Computed values

crystal & space group & functional & calculated E$_g$^dir [eV] \\
\hline
ZnV$_2$O$_4$ & I4$_1$/a, no. 88 & HSE06 & 2.94 \\